Migration of the O interstitial in niobium diboride (P6/mmm, #191) ((001) in-plane diffusion, highest-lying saddle configuration, oxygen neighboured by 1 B) was studied in r²SCAN (remark: the real crystal is probably full of vacancies, unlike this ideal one), where its shortest oxygen-boron distance equals 1.41 angstrom, its distance from O to the nearest ideal B lattice site equals 1.07 angstrom and its jump length λ of the oxygen atom equals 1.05 angstrom.